First-principles data

r²SCAN run on TaNO (C2/m), -1.5% uniaxial strain along [001] finished: distance from tantalum to the furthest atom in its first coordination sphere = 2.331 Å, average transverse strain = 0.477 %